Computed values

Within HSE06-D3(BJ)//r2SCAN+rVV10, the etch step (*Ge)GeCl3 → *GeCl + GeCl2(g) (GeCl2 leaving; once the site has reacted with 2 HCl) on H/Ge(111) at a coverage of one H on every top-layer Ge atom (periodic slab with a lateral area of 1.25 nm²) (remark: its k-points omit Γ, so the gap may be too wide) is found to have a calculated E_gap (thin slab, incl. surface states, before reaction) of 1.43 eV, a highest occupied orbital energy of the initial slab on the absolute vacuum scale of -5.59 eV, a slab conduction band minimum (CBM) including surface states, relative to vacuum, before reaction of -4.16 eV and a calculated electronic band gap of the thin slab in the transition structure, with surface states included of 0.75 eV.
The etch step (*CH2)SiF3 + HF(g) + NH3(g) → *CH3 + NH3(g) + SiF4(g) (HF breaking the last Si-C back bond, with NH3 as the proton's relay) on α-cristobalite SiO2(101) with 4.9 single silanols per nm² (1.63 nm² cell) was studied in HSE06-D3(BJ)//r2SCAN+rVV10, where its calculated E_gap (thin slab, incl. surface states, before reaction) equals 7.75 eV, its highest occupied orbital energy of the initial slab on the absolute vacuum scale equals -9.19 eV, its slab conduction band minimum (CBM) including surface states, relative to vacuum, before reaction equals -1.44 eV, its calculated thin-slab E_gap incl. surface states after reaction and desorption of any volatile product equals 7.68 eV, its E_HOMO − E_vac of the slab (after the step, any gaseous product desorbed) equals -9.02 eV and its E_LUMO − E_vac of the slab (after the step, any gaseous product desorbed) equals -1.34 eV.